Calculated properties

| Compound | Space group | System | Method | Result |
|---|---|---|---|---|
| Zr5Te4 | I4/m, #87 | substitutional ruthenium on the zirconium site (RuZr) (12-fold site), on 1 of 15 sublattice sites | PBEsol+DMFT | largest lasting moment of a d shell in the paramagnet 0.223 μB; largest instantaneous moment of a d shell 1.558 μB |
| Mn2FeGa | - | (110) film, about 8 Å thick, with Al for the outermost Ga | r2SCAN | density of states within about 0.2 eV of the Fermi level 0.727 states/eV per atom; spin polarisation near the Fermi level -10.69 %; largest spin moment on one atom 3.617 μB |
| YMn6Ge6 | P6/mmm, #191 | - | r2SCAN | net magnetic moment 1.00 μB/atom |
| CaPd2GeSi | P4/nmm, #129 | neutral silicon-site vacancy (VSi), 40 atoms per supercell, pure elements as reference | SevenNet-0 (machine-learned potential) | formation energy 1.87 eV |